Calculations on InI (indium(I) iodide) in Cmcm, No. 63 with HSE06@PBE yield a calculated band gap of 1.73 eV. Calculations on ScInN2 in P3m1 (-0.75% biaxial strain in the (0001) plane) with r2SCAN meta-GGA yield a calculated band gap of 1.80 eV. With HSE06 hybrid DFT, we obtain for RbFeBr₄ in P4/mmm, No. 123 a calculated band gap of 1.72 eV. With HSEsol, we obtain for ordered CdSe₀.₅Te₀.₅ in R3m, No. 160 (under biaxial strain of +2.4% in the (0001) plane) a calculated band gap of 0.90 eV. Calculations on CsLiCdF₄ in P4/mmm, No. 123 (in the CsLiCoF₄ lattice) with HSE06 hybrid DFT yield a calculated band gap of 5.07 eV. With vdW-DF-cx, we obtain for RuTiCN in P63mc a calculated band gap of 0.00 eV. Calculations on Zr2Pd5Zn5 in Cm (+1.6% biaxial strain in the (001) plane, other dimensions held) with DFT (PBE) yield a calculated band gap of 0.00 eV. Calculations on NbRu in P6̄m2, No. 187 (in the NbCu lattice) with DFT (PBEsol) yield a calculated band gap of 0.00 eV. With HSE06@PBE, we obtain for GeSi₂O₆ in C222, No. 21 a calculated band gap of 6.57 eV. Calculations on ordered Sn₀.₇₅Ge₀.₂₅O₂ in Immm, No. 71 (+1.5% uniaxial deformation along [010]) with HSE06@PBE yield a calculated band gap of 2.29 eV. With DFT (PBEsol), we obtain for ordered Hf₀.₅Zr₀.₅N in C2/m, No. 12 (-3.6% uniaxial deformation along [010]) a calculated band gap of 0.00 eV. Calculations on ScGa₂N₃ in Cm, No. 8 with DFT (PBE) yield a calculated band gap of 2.24 eV.